First-principles data

crystal  space group  method  ΔH_f [eV/atom]
CdB2O4 (cadmium metaborate)  C2, monoclinic  HSE  -2.12
Y2Bi2Te3  R-3m, rhombohedral  r2SCAN+rVV10  -1.13
Na3Mn2ZnP3  P3m1, trigonal  r2SCAN+rVV10  -0.49
LuBi3O4Se2  P4mm, tetragonal  HSE06+D3  -1.57